formula; space group; case; method; remark; result; lab value
CsBa2; P63/mmc; -; DFT (PBEsol); -; density of states within about 0.4 eV of the Fermi energy 1.013 states/eV per atom; -
Ge2PbC3; -; 2D slab, +1.2% in-plane biaxial strain; DFT (PBEsol); -; density of states within about 0.4 eV of the Fermi energy 0.170 states/eV per atom; -
tetragonal In4NSb3; P-4m2, tetragonal; -; DFT (PBEsol); -; density of states within about 0.4 eV of the Fermi energy 0.218 states/eV per atom; -
TiVO4; Pc; -; r2SCAN meta-GGA; -; "density of states within about 0.4 eV of the Fermi energy 0.289 states/eV per atom; spin polarization P close to the Fermi level 99.58 %; maximum local spin moment 0.793 μB"; -
TiW2TaSi4; Pmm2; Zn substituting for Si (next to 6 Si, 2 Ta, 1 Ti and 3 W), 25% Zn; WC; -; density of states within about 0.4 eV of the Fermi energy 0.600 states/eV per atom; -
hexagonal CoAl7; P-6m2, hexagonal; substitutional copper on the cobalt site, 1 in every 4 substituted; DFT (PBE); -; "density of states within about 0.4 eV of the Fermi energy 0.443 states/eV per atom; total spin magnetic moment of the cell 0.007 μB; maximum local spin moment 0.004 μB"; -
trigonal TaWS2Se2; P3m1, trigonal; substitutional antimony on the sulfur site (next to 3 Ta), 1 in every 8 substituted; DFT-LDA; doubtful: the average over energy may be far from the value at the Fermi level itself, and can even change the other way; density of states within about 0.4 eV of the Fermi energy 0.362 states/eV per atom; -
trigonal MoSi3C4; P3m1, trigonal; neutral vacant carbon site (site 3 of 4), cell size N_atoms = 32; DFT (PBEsol); -; density of states within about 0.4 eV of the Fermi energy 0.353 states/eV per atom; -
tetragonal Zr2CN; P4/mmm, tetragonal; -; r2SCAN+SOC; -; density of states within about 0.4 eV of the Fermi energy 0.229 states/eV per atom; -
rhombohedral PbCSi6; R3m, rhombohedral; -; DFT (PBEsol); -; density of states within about 0.4 eV of the Fermi energy 0.233 states/eV per atom; -
L12 LaSn3; Pm-3m; -; AM05; -; density of states within about 0.4 eV of the Fermi energy 0.556 states/eV per atom; -
Cu2Al3; P-3m1; Sn substituting for Al (11-fold site), 16.7% Sn; DFT-LDA; -; density of states within about 0.4 eV of the Fermi energy 0.335 states/eV per atom; -
cubic Heusler Mn3Ge; Fm-3m, cubic; -; DFT (PBE); doubtful; "density of states within about 0.4 eV of the Fermi energy 0.745 states/eV per atom; spin polarization P close to the Fermi level 78.67 %; maximum local spin moment 2.508 μB"; Mn3Ge (hexagonal, P63/mmc): ordered moment = 2 μB (for Mn, neutron diffraction)
Ta3Al5; P4/mmm; Si substituting for Al (next to 8 Al and 4 Ta), 10% Si; SCAN; -; density of states within about 0.4 eV of the Fermi energy 0.442 states/eV per atom; -
hexagonal TaWS4; P-6m2, hexagonal; -; r2SCAN+D3(BJ); -; density of states within about 0.4 eV of the Fermi energy 0.331 states/eV per atom; -
orthorhombic CoNiSi2; Pmc2_1, orthorhombic; -; DFT-LDA; -; density of states within about 0.4 eV of the Fermi energy 0.344 states/eV per atom; -
Ti3C2Si; P63/mmc; neutral Ti vacancy (6-fold site), 48-atom cell; r2SCAN meta-GGA; -; density of states within about 0.4 eV of the Fermi energy 0.260 states/eV per atom; -
hexagonal Hf2Ru2AsP; P-6, hexagonal; substitutional germanium on the arsenic site (next to 6 Hf and 3 Ru), 1 in every 6 substituted; DFT (PBE); -; density of states within about 0.4 eV of the Fermi energy 0.474 states/eV per atom; -
CoNiAl2; P4/mmm; -; vdW-DF-C09; -; "density of states within about 0.4 eV of the Fermi energy 0.525 states/eV per atom; spin polarization P close to the Fermi level 8.17 %; maximum local spin moment 0.440 μB"; -
Y2C2IBr; -; substitutional sulfur on the bromine site in a sheet, 1 in every 4 substituted; DFT-LDA; -; density of states within about 0.4 eV of the Fermi energy 0.239 states/eV per atom; -
HfCoSi; F-43m; -; DFT (PBEsol); doubtful; "density of states within about 0.4 eV of the Fermi energy 1.075 states/eV per atom; spin polarization P close to the Fermi level -21.99 %"; -
Co3NiSi8; Cmmm; Fe substituting for Co (site 1 of 2), 1 in 6; DFT-LDA; -; density of states within about 0.4 eV of the Fermi energy 0.324 states/eV per atom; -
cubic In3Te4; Fd-3m, cubic; neutral tellurium-on-indium antisite defect (6-fold site), cell size N_atoms = 28; DFT (PBE); -; density of states within about 0.4 eV of the Fermi energy 0.410 states/eV per atom; -
delta′-dititanium nitride; -; -; DFT (PBEsol); -; density of states within about 0.4 eV of the Fermi energy 0.493 states/eV per atom; -